{"formula": "PuTaO6", "sg": "C2/m", "xc": "r2SCAN+U", "mean Bader effective charge QB of Pu [e]": 2.89, "mean Bader effective charge QB of Ta [e]": 3.06, "mean Bader effective charge QB of O [e]": -0.99}
{"formula": "Ni3Pd2Ga8", "sg": "Cmmm", "xc": "DFT (r2SCAN)", "lightness in the CIE L*a*b* color space": 77, "CIELAB red-green coordinate a*": 4, "CIE 1976 b* coordinate": 3, "chroma C*": 5}
{"formula": "CuIn3Ga3Ge2", "sg": "P-62m", "xc": "DFT (r2SCAN)", "reflectance (λ = 450 nm) [%]": 83, "reflectance (λ = 550 nm) [%]": 83, "reflectance (λ = 633 nm) [%]": 82, "reflectance (λ = 650 nm) [%]": 82}
{"formula": "Al6AuGd2Si4", "sg": "R-3m, #166", "case": "Gd-155 Mossbauer data", "xc": "DFT (r2SCAN)", "isomer shift δ at the Gd site referred to a source embedded in SmPd3 [mm/s]": 0.56, "Gd quadrupole coupling constant [mm/s]": 0.06, "EFG tensor eigenvalue Vzz for Gd [×10²¹ V/m²]": 0.134, "asymmetry parameter η of the Gd EFG tensor": 0.00}